At the PET-MAD-S 1.6 (machine-learned potential) level, tetragonal In4AuSb5 (I-4) shows a Voigt–Reuss–Hill shear modulus of 12.91 GPa, a Young's modulus E in the Hill approximation of 35.53 GPa, a C11 of 60.91 GPa, a C12 of 39.63 GPa, a C13 of 42.67 GPa and a C33 of 56.97 GPa.

According to PET-OMAD-S (machine-learned potential), tetragonal AgIn2SbTe2 (I-4m2) has a Voigt–Reuss–Hill shear modulus of 16.50 GPa, a Young's modulus E in the Hill approximation of 43.31 GPa, a C11 of 64.75 GPa, a C12 of 19.18 GPa, a C13 of 31.49 GPa and a C33 of 52.82 GPa.

According to PET-MAD-S 1.6 (machine-learned potential), rhombohedral NaSbTe2 (R3m) has a Voigt–Reuss–Hill shear modulus of 11.63 GPa, a Young's modulus E in the Hill approximation of 30.57 GPa, a C11 of 48.70 GPa, a C12 of 16.43 GPa, a C13 of 15.79 GPa and a C33 of 54.23 GPa.

At the PET-MAD-S 1.6 (machine-learned potential) level, In2AlNSb2 (P3m1) shows a Voigt–Reuss–Hill shear modulus of 21.10 GPa, a Young's modulus E in the Hill approximation of 56.34 GPa, a C11 of 79.34 GPa, a C12 of 42.86 GPa, a C13 of 38.97 GPa and a C33 of 118.6 GPa.

According to PET-OMat-S+D3(BJ) (machine-learned potential), orthorhombic IrPSe (Pmn2_1) has a Voigt–Reuss–Hill shear modulus of 104.0 GPa, a Young's modulus E in the Hill approximation of 260.8 GPa, a Poisson's ratio (Voigt–Reuss–Hill average) of 0.254, a longitudinal wave speed c_L in a polycrystal of 5.637 km/s, a transverse acoustic velocity v_T in polycrystalline form of 3.239 km/s and a Debye temperature (elastic) of 417.6 K.

At the Stillinger-Weber (force field) level, triclinic Zn5S3TeSe (P1) shows a Voigt–Reuss–Hill shear modulus of 34.42 GPa, a Young's modulus E in the Hill approximation of 90.59 GPa, a highest zone-center phonon frequency of the computed cell of 443.5 cm^-1, a ΔH_mix relative to Zn5S3Se2 (C2) and Zn5S3Te2 (C2) of 5.240 meV/atom, a Poisson's ratio (Voigt–Reuss–Hill average) of 0.316 and a longitudinal wave speed c_L in a polycrystal of 5.219 km/s.

According to MACE-MPA-0 (machine-learned potential), YNiAs (P63/mmc) has a Voigt–Reuss–Hill shear modulus of 51.78 GPa, a Young's modulus E in the Hill approximation of 133.7 GPa, a Poisson's ratio (Voigt–Reuss–Hill average) of 0.291, a longitudinal wave speed c_L in a polycrystal of 5.123 km/s, a transverse acoustic velocity v_T in polycrystalline form of 2.780 km/s and a Debye temperature (elastic) of 349.9 K.

According to GGA-PBEsol, trigonal SrCaNCl (P-3m1) has a Voigt–Reuss–Hill shear modulus of 34.66 GPa, a Young's modulus E in the Hill approximation of 86.69 GPa, a C11 of 113.0 GPa, a C12 of 36.57 GPa and a C13 of 28.33 GPa.

At the PET-OMAD-S (machine-learned potential) level, hexagonal Sc3Pd2Ga3Si (P-62m) shows a Voigt–Reuss–Hill shear modulus of 47.92 GPa, a Young's modulus E in the Hill approximation of 124.6 GPa, a C11 of 182.3 GPa, a C12 of 65.69 GPa, a C13 of 81.67 GPa and a C33 of 124.4 GPa.

At the GFN1-xTB (tight binding) level, In2Ga3N5 (I-4m2) shows a Voigt–Reuss–Hill shear modulus of 42.03 GPa, a Young's modulus E in the Hill approximation of 109.1 GPa, a C11 of 154.9 GPa, a C12 of 44.56 GPa, a C13 of 71.25 GPa and a C33 of 125.7 GPa.

According to PET-OMAD-S+D3(BJ) (machine-learned potential), tetragonal CaMgAgAlS4 (I-4) has a Voigt–Reuss–Hill shear modulus of 9.96 GPa, a Young's modulus E in the Hill approximation of 28.33 GPa, a highest zone-center phonon frequency of the computed cell of 431.6 cm^-1, a Poisson's ratio (Voigt–Reuss–Hill average) of 0.423, a longitudinal wave speed c_L in a polycrystal of 4.970 km/s and a transverse acoustic velocity v_T in polycrystalline form of 1.817 km/s.

According to PET-OMAD-S (machine-learned potential), orthorhombic Ru2ZnAl3 (Cmmm) (remark: doubtful: the cell is unstable against strain in DFT) has a Voigt–Reuss–Hill shear modulus of 48.48 GPa, a Young's modulus E in the Hill approximation of 132.7 GPa, a Poisson's ratio (Voigt–Reuss–Hill average) of 0.368, a longitudinal wave speed c_L in a polycrystal of 5.678 km/s, a transverse acoustic velocity v_T in polycrystalline form of 2.595 km/s and a Debye temperature (elastic) of 366.6 K.

At the MACE-MPA-0 (machine-learned potential) level, HgAlSeBr (Cm) (remark: doubtful) shows a Voigt–Reuss–Hill shear modulus of 6.50 GPa, a Young's modulus E in the Hill approximation of 17.28 GPa, a Poisson's ratio (Voigt–Reuss–Hill average) of 0.330, a longitudinal wave speed c_L in a polycrystal of 2.357 km/s, a transverse acoustic velocity v_T in polycrystalline form of 1.187 km/s and a Debye temperature (elastic) of 121.4 K.

At the PET-OMAD-S+D3(BJ) (machine-learned potential) level, BeZnCd4S6 (Cm) shows a Voigt–Reuss–Hill shear modulus of 23.36 GPa, a Young's modulus E in the Hill approximation of 63.24 GPa, a highest zone-center phonon frequency of the computed cell of 531.0 cm^-1, a ΔH_mix relative to BeCd2S3 (Cmc21) and ZnCd2S3 (Cmc21) of 3.263 meV/atom, a Poisson's ratio (Voigt–Reuss–Hill average) of 0.353 and a longitudinal wave speed c_L in a polycrystal of 4.668 km/s.

According to SevenNet-0 (machine-learned potential), tetragonal Sr3Ga2O6 (I4/mmm) has a Voigt–Reuss–Hill shear modulus of 51.50 GPa, a Young's modulus E in the Hill approximation of 134.1 GPa, a C11 of 162.4 GPa, a C12 of 121.6 GPa, a C13 of 60.94 GPa and a C33 of 204.0 GPa.

According to GGA-PBEsol, monoclinic Na3Ir3SeS5 (Cm) has a Voigt–Reuss–Hill shear modulus of 36.51 GPa, a Young's modulus E in the Hill approximation of 93.62 GPa, a highest zone-center phonon frequency of the computed cell of 360.5 cm^-1, a ΔH_mix relative to NaIrS2 (R-3m) and NaIrSe2 (R-3m) of 5.808 meV/atom, a Poisson's ratio (Voigt–Reuss–Hill average) of 0.282 and a longitudinal wave speed c_L in a polycrystal of 4.203 km/s.